The reaction OH* + Hacac → acac* + H2O (Hacac = acetylacetone (enol)) on amorphous SiO2 with 4.1 OH per nm² (1.45 nm² cell) was studied in r²SCAN+rVV10 (remark: one patch of a glass that a learned potential made; the slab has a lower form), where its dTS(H–O) of the bond formed in the reaction equals 1.07 Å, its dTS(Si–O) of the bond formed in the reaction equals 1.77 Å, its dTS(O–H) of the bond cleaved in the reaction equals 1.37 Å, its dTS(Si–O) of the bond cleaved in the reaction equals 1.82 Å, its lower bound for the imaginary normal-mode frequency of the first-order saddle point equals 70 1/cm and its ZPE correction to the transition-state energy, relative to the separated reactants equals 0.04 eV.